Computed values

Compound  Symmetry  Case  Theory  Remark  Result  experiment
GeAsSe  Pnna  (001) in-plane biaxial strain of +2.25%, no out-of-plane cell relaxation  r2SCAN+D3(BJ)  -  CBM effective mass 0.38 m0  -
Nb2GaC  R-3m  -  HSE12s  -  N(E) within ~0.2 eV of EF 0.381 states/eV per atom; mean carrier speed at the Fermi energy 5.632 10⁵ m/s  -
manganese aluminum  P4/mmm  120° spin-spiral state  LDA  -  N(E) within ~0.4 eV of EF 1.034 states/eV per atom; largest local magnetic moment (spin contribution) 1.883 μ_B; energy relative to the solution from a ferromagnetic initial guess 139.8 meV per Mn atom  MnAl (τ, P4/mmm): ordered moment = 1.94 μB (for Mn)
CH3N3O2Se  P-1  -0.8% biaxial strain in the (010) plane  HISS  -  theoretical VBM–CBM gap 5.80 eV  -
Sn6Se5Te  P-3m1  -  PET-OMAD-S (machine-learned potential)  -  single-crystal elastic constant C44 43.34 GPa; Hill-averaged Poisson ratio 0.302; longitudinal wave velocity of the polycrystalline aggregate 3.589 km s⁻¹; transverse sound velocity vt of the polycrystalline aggregate 1.911 km s⁻¹; θD from elastic constants 211.8 K  -
HfAuF6  Fm-3m  -  SOGGA  -  volume per atom 18.8 Å3/atom  -
CuAsSe4  I4_1md  -  r2SCAN  -  N(E) within ~0.4 eV of EF 0.684 states/eV per atom  -
Mn8CoNi3Al4  P-43m  -  PBEsol  doubtful  N(E) within ~0.4 eV of EF 0.850 states/eV per atom; spin polarisation near the Fermi level -0.62 %; largest local magnetic moment (spin contribution) 2.613 μ_B  -
HfCdGa2  P4/mmm  -  HSEsol  -  theoretical VBM–CBM gap 0.00 eV  -
Pb2GeMgTe4  Cmmm  at p = 4 GPa  r2SCAN  -  volume per atom 28.9 Å3/atom  -
stannic sulfide  R-3m  -  vdW-DF  doubtful  hole effective mass (harmonic mean over directions) 0.587 m0  -
Ti2Sn  P6_3/mmc  -  LAK  doubtful: it includes the strain energy of another functional's geometry  formation energy per atom -0.25 eV/atom  -
Nb3TeI7  P3m1  -  r2SCAN+D3(BJ)  -  volume per atom 32.1 Å3/atom  -
PbCdZn2Se4  P3m1  -  HSE06  -  cell length a 4.177 Å; c lattice constant 14.87 Å; ρ 5.663 g cm⁻³; avg. NN distance rNN 2.592 Å  -
Li2SnGeS4  Cm  (100) plane strained biaxially by -1%  HSE06  -  cell length a 8.330 Å; lattice constant b 9.079 Å; c lattice constant 5.889 Å; ρ 3.245 g cm⁻³; avg. NN distance rNN 2.326 Å; d_min(Li–first shell) 2.454 Å  -
CdOsCl6  R-3  -  PBEsol  -  N(E) within ~0.2 eV of EF 0.531 states/eV per atom; spin polarisation near the Fermi level -87.77 %; largest local magnetic moment (spin contribution) 1.039 μ_B  -
SnBeS2  R-3m  at p = 1.5 GPa  r2SCAN  -  volume per atom 17.6 Å3/atom  -
nickel(IV) oxide  I4_1/amd  -  HISS  doubtful  theoretical minimum direct band gap 0.520 eV  -
NbRhPtPd  P4mm  -  r2SCAN  -  ρ 13.43 g cm⁻³; avg. NN distance rNN 2.757 Å; cell length a 2.794 Å; c lattice constant 7.878 Å; Nb-site bond length averaged over the 12 nearest neighbours 2.773 Å  -
V5W3Pd4  Imm2  -  r2SCAN+SOC  doubtful: it includes the strain energy of another functional's geometry  total energy with respect to the I4mm configuration with 50% unlike-atom pairs -86.02 meV per atom  -
CaAg2S2  P-3m1  at p = 10 GPa  HSE03  -  theoretical minimum direct band gap 1.862 eV; hole effective mass (harmonic mean over directions) 0.458 m0; median ħω of optical transitions 6.404 eV  -
Li4SiGeS6  Cm  -1.5% biaxial strain in the (001) plane  r2SCAN  -  volume per atom 19.2 Å3/atom  -
ZnN6  C2  at p = 2 GPa  PBEsol  -  median ħω of optical transitions 5.705 eV  -
HfPt2Se5Te  P3m1  -  rVV10  -  N(E) within ~0.2 eV of EF 0.176 states/eV per atom  -